When CaLaGa (space group P63/mmc) is calculated with DFT-r2SCAN, the spectral reflectance R(λ) at 450 nm is 56 %, the spectral reflectance R(λ) at 550 nm is 57 %, the spectral reflectance R(λ) at 633 nm is 55 % and the spectral reflectance R(λ) at 650 nm is 54 %.

When Y2AuAl (space group No. 123) is calculated with DFT-r2SCAN, the spectral reflectance R(λ) at 450 nm is 47 %, the spectral reflectance R(λ) at 550 nm is 52 %, the spectral reflectance R(λ) at 633 nm is 52 % and the spectral reflectance R(λ) at 650 nm is 52 %.

We ran DFT-r2SCAN on ZrTi2AuC (space group No. 123) and found that its spectral reflectance R(λ) at 450 nm is 52 %, its spectral reflectance R(λ) at 550 nm is 51 %, its spectral reflectance R(λ) at 633 nm is 51 % and its spectral reflectance R(λ) at 650 nm is 50 %.

When HfIrZn (space group No. 63) is calculated with DFT-r2SCAN, the spectral reflectance R(λ) at 450 nm is 42 %, the spectral reflectance R(λ) at 550 nm is 41 %, the spectral reflectance R(λ) at 633 nm is 45 % and the spectral reflectance R(λ) at 650 nm is 47 %.